Calculated properties

Within r²SCAN+rVV10, H4B2O4 (P21/c) is found to have a closest H–O contact distance of 0.98 Å and a closest B–O contact distance of 1.37 Å.

Within r²SCAN+rVV10, C15H10Br2N2O2 (No. 2) is found to have a closest C–H contact distance of 1.08 Å, a closest C–N contact distance of 1.32 Å, a closest C–O contact distance of 1.35 Å, a nearest-neighbour C–C distance of 1.36 Å and a closest C–Br contact distance of 1.89 Å.

Ga2CuIrBa (No. 123) was studied in r2SCAN meta-GGA, where its closest Ir–Ga contact distance equals 2.37 Å, its closest Ir–Cu contact distance equals 2.54 Å and its closest Ba–Cu contact distance equals 3.35 Å.

C6H10ClNO (No. 15) was studied in r²SCAN+rVV10, where its closest H–N contact distance equals 1.03 Å, its closest C–H contact distance equals 1.09 Å, its closest C–O contact distance equals 1.25 Å and its closest C–Cl contact distance equals 1.82 Å.

Within r2SCAN meta-GGA, AuCu4Th (No. 216) is found to have a nearest-neighbour Cu–Cu distance of 2.51 Å, a closest Cu–Au contact distance of 2.99 Å and a closest Th–Cu contact distance of 2.99 Å.

AlAg5 (No. 189) was studied in r2SCAN meta-GGA, where its nearest-neighbour Ag–Ag distance equals 2.80 Å and its closest Ag–Al contact distance equals 2.86 Å.

Within r²SCAN+U, MgCuSrF6 (No. 15) is found to have a closest Cu–F contact distance of 1.90 Å, a closest Mg–F contact distance of 1.96 Å and a closest Sr–F contact distance of 2.43 Å.

PaCoSrO5 (No. 15) was studied in r²SCAN+U, where its closest Co–O contact distance equals 1.86 Å, its closest Pa–O contact distance equals 2.14 Å and its closest Sr–O contact distance equals 2.45 Å.

Within r2SCAN meta-GGA, Ce2N2Te (No. 139) is found to have a closest Ce–N contact distance of 2.28 Å and a closest Ce–Te contact distance of 3.52 Å.

CaLa2Pd2 (P4/mbm) was studied in r2SCAN meta-GGA, where its nearest-neighbour Pd–Pd distance equals 2.99 Å, its closest La–Pd contact distance equals 3.14 Å and its closest Ca–Pd contact distance equals 3.16 Å.

NpMnKCl6 (No. 163) was studied in r²SCAN+U+rVV10, where its closest Mn–Cl contact distance equals 2.55 Å, its closest Np–Cl contact distance equals 2.75 Å and its closest K–Cl contact distance equals 3.08 Å.

Au2V3Ti3 (No. 25) was studied in r2SCAN meta-GGA, where its nearest-neighbour Ti–Ti distance equals 2.49 Å, its closest Ti–V contact distance equals 2.49 Å, its nearest-neighbour V–V distance equals 2.49 Å, its closest Ti–Au contact distance equals 2.77 Å and its closest V–Au contact distance equals 2.77 Å.